| Crystal | System | Functional | Largest C-In-N angle [degrees] |
|---|---|---|---|
| gaseous InMe3(NHMe2)⁺ | doublet, cation of: (dimethylamine)trimethylindium | ωB97X-D3(BJ) | 102 |